Simulation summary

Compound & System & Method & Remark & d(Hf–N) of the reacting pair at the TS [Å] & d(N–W) of the reacting pair at the TS [Å] \\
\hline
clean (110) facet of W & reaction Hf(NMe2)4 → Hf(NMe2)3* + NMe2* (Hf(NMe2)4 = tetrakis(dimethylamido)hafnium) at a full inhibitor layer of isopropanol (bound by iPrOH → C3H7O* + ½ H2; 4.0 per nm²), less one molecule per cell,, A = 1.48 nm² per cell & r2SCAN+rVV10 & the inhibitors move aside, over an unknown barrier & 3.19 & 2.06 \\